Calculated properties

- silicon (Si) (C2/m): r2SCAN density 2.32 g/cc, decomposition energy (negative if stable) 89 meV/atom, atomization energy per atom 4.58 eV atom⁻¹ [experimental value: Si (Fd-3m): cohesive energy 450 kJ/mol (heat of vaporisation); Si (diamond, Fd-3m): density 2.32 g/cm³ (293 K)]
- (100)-oriented Tc3ReTl2O16 surface (P-1): HSE06, as a correction to r2SCAN+rVV10 (remark: about 1.0 eV less on a face of like energy) HSE06-calculated ionization energy (IE) 8.90 eV, HSE06 electron affinity 6.06 eV
- MgSc2HfTe6 (Fdd2): r2SCAN+rVV10 formation energy -1.18 eV atom⁻¹
- (0001)-oriented MoSiN3H surface (R3m): r2SCAN+D4 (remark: may be polar) surface energy σ 0.42 J m-2